Computed values

Within PET-OMAD-S (machine-learned potential), SrPt2 (Fd-3m) is found to have a volume of 19 Å³ per atom.